First-principles data

1. Al2 As4 Ba2 Ca1 (space group C2/m, no. 12), self-trapped hole: r²SCAN+rVV10 (remark: no self-trapped carrier was found) self-trapping energy EST 0.00 eV
2. C8H7EuO9S (space group P-1, no. 2): r²SCAN+rVV10 E_hull 137 meV per atom, energy of cohesion 5.17 eV atom⁻¹, theoretical density 2.60 g/cm^3
3. gamma-Ni31Si12 (0001) surface, terminated by 3 Ni, with Si beneath: r2SCAN meta-GGA WF 4.81 eV
4. monoclinic strontium aluminate, Al-site Mg, 2a site at (0.29, 0.66, 0.81): HSE06 hybrid DFT E(-1/0) - E_VBM 1.19 eV, E_CBM - E(-1/0) 4.77 eV
5. Pu1 Rb1 Se3 Tl1 (space group P21/m, no. 11): r²SCAN+rVV10 single-layer electron affinity 4.62 eV, vertical distance between the top and bottom atoms of a layer 10.37 angstrom, interlayer spacing in the crystal 10.40 angstrom, closest interlayer contact distance 3.57 angstrom
6. w-aluminum nitride, Al-site Ti adjacent to Al-site Hf: HSE06 hybrid DFT (remark: shallow levels aren't counted) upper limit of the stable charge-state range 2 e, lowest stable charge state q_min -1 e
7. fluoroperovskite cesium calcium fluoride, F vacancy: HSE06 hybrid DFT E(0/+1) - E_VBM 6.90 eV, E_CBM - E(0/+1) 2.34 eV, E(-1/0) - E_VBM 8.60 eV, E_CBM - E(-1/0) 0.64 eV
8. Gd1 O9 Ta3 (space group C2/m, no. 12), neutral Ta vacancy, Wyckoff position 8j (0.03, 0.25, 0.26), Ta-rich limit: r2SCAN meta-GGA formation energy of the unrelaxed defect 19.52 eV, total moment difference (final − initial) 3 μ_B
9. B6 Ba2 Mg1 O12 (space group R-3, no. 148), Mg-site Li: r²SCAN with HSE06 band edges (remark: further charges may be stable) number of unpaired electrons in the 0 charge state 1, number of unpaired electrons in the -1 charge state 0.00
10. alpha-quartz silica, Na at an interstitial site adjacent to Si-site C: HSE06 hybrid DFT (remark: C_Si–Na_i can rearrange into a lower defect) binding energy of the complex (positive if bound) for C_Si⁺¹ + Na_i⁺¹ ⇌ (C_Si-Na_i)⁺² -0.45 eV, binding energy of the complex (positive if bound) for C_Si⁰ + Na_i⁺¹ ⇌ (C_Si-Na_i)⁺¹ 0.26 eV, binding energy of the complex (positive if bound) for C_Si⁰ + Na_i⁰ ⇌ (C_Si-Na_i)⁰ 1.89 eV
11. zircon-type ScVO4 (space group I41/amd): r2SCAN meta-GGA enthalpy of formation -3.14 eV atom⁻¹
12. η-Mn3N2 (space group I4/mmm), neutral Mn vacancy, site 2a at 0 0 0, Mn-rich: r2SCAN meta-GGA formation energy of the unrelaxed defect 1.83 eV, total moment difference (final − initial) 3.7 μ_B